DFT results

compound, symmetry, system, theory, ΔEf [eV]
Co3Ni7, "C2/m, No. 12", "neutral vacant Ni site (site 4 of 4), supercell of 30 atoms, under nickel-rich conditions", MACE-MPA-0 (machine-learned potential), 1.61
Sr8BiSb5, "I-4, No. 82", "neutral Sb-on-Sr antisite (site 1 of 2), 28-atom supercell, referenced to the pure elements", PET-OMat-S (machine-learned potential), 1.84